Calculated properties

formula & space group & method & remark & result \\
\hline
NaZnP & F-43m & GGA-PBEsol & - & crystal density 3.573 g cm⁻³; average nearest-neighbour interatomic distance 2.621 Å; lattice parameter a 6.054 Å; Na-site bond length averaged over the 4 nearest neighbours 2.621 Å \\
VFe2Cd & Fm-3m & GGA-PBEsol & doubtful & crystal density 8.909 g cm⁻³; average nearest-neighbour interatomic distance 2.553 Å; lattice parameter a 5.897 Å; Cd-site bond length averaged over the 8 nearest neighbours 2.553 Å \\